Simulation summary

Formula & Case & Theory & Remark & Quadrupole coupling C_Q of ⁷¹Ga [MHz] \\
\hline
a-Ga2O3 & Ga atom (bonded to 5 O; 3.73 Å from the defect) at an O vacancy (charge +2; the missing O was bonded to 3 Ga; nearest metals Ga at 2.4 Å, Ga at 2.5 Å, Ga at 2.7 Å, Ga at 3.1 Å and Ga at 3.7 Å) & LAK on r²SCAN geometries & such values missed their lab check; a learned potential made the glass; includes a lasting rearrangement of the glass & -14.6 \\
amorphous In-Ga mixed oxide with a molar In-to-Ga ratio of 1:5 & Ga atom (bonded to 5 O; 3.19 Å from the defect) at an O vacancy with one H 3.0 Å away (charge -1; as H on metal; the missing O was bonded to 3 Ga; the metals nearest to the vacant site are Ga at 1.4 Å, Ga at 1.7 Å, Ga at 2.2 Å, Ga at 3.5 Å and Ga at 3.5 Å) & HSE06 on r²SCAN geometries & such values missed their lab check; a learned potential made the glass; metals trap two of the electrons, and in HSE06 such forms are almost never as stable as charge +1; includes a lasting rearrangement of the glass; the sign means little, as η is near 1 & 7.1 \\